DFT results

* wurtzite zinc(II) oxide, (Ag_Zn–Al_Zn) defect complex, charge +1, spin 1/2, about C1 symmetry, nucleus: Ag with 4 O at 2.10 to 2.40 Å, part of the defect and with the most spin: hybrid DFT (HSE06) (remark: transition-metal guests' couplings missed their lab check; the orbital term is left out, and may be large) ¹⁰⁷Ag HFC tensor eigenvalue with the smallest absolute value 72.6 MHz, middle principal value of A(¹⁰⁷Ag) by magnitude 93.8 MHz, ¹⁰⁷Ag HFC tensor eigenvalue with the largest absolute value 166 MHz, core-polarisation contribution to the isotropic ¹⁰⁷Ag hyperfine constant 15.8 MHz